First-principles data

PBEsol gives ordered CdS₀.₇₅Se₀.₂₅ (C2/m, No. 12) a cell volume per atom of 20.3 Å^3/atom.